Task: estimate the vdW-DF-C09 result for Sr3Ca3Sn2Si (P-62c) (remark: doubtful: it includes the strain energy of another functional's geometry).
Answer: mixing enthalpy with respect to P-62m SrCaSn and P-62m SrCaSi 5.812 meV/atom